| formula | case | functional | remark | O 1s binding energy shift in the initial-state approximation, relative to the O mean in the pristine film [eV] | initial-state O 1s core-level shift (CLS) from the same atom's binding energy in the pristine structure [eV] |
|---|---|---|---|---|---|
| amorphous phase of In-Ga-Zn-O with 2:1:2 cation stoichiometry | O atom (bonded to 2 In and 1 Ga; 3.39 Å from the defect) at interstitial H (charge -1; as a hydroxyl; nearest metals In at 2.6 Å, In at 2.6 Å, Zn at 2.8 Å, In at 2.9 Å and Zn at 3.1 Å) | r²SCAN | not checked against measurements; a learned potential made the glass; it may ionize in a larger cell; metals trap two of the electrons, and in HSE06 such forms are almost never as stable as charge +1; without the cell's charged background, about 0.2 eV higher per unit of positive charge; with the core hole its sign may differ | -0.46 | -0.30 |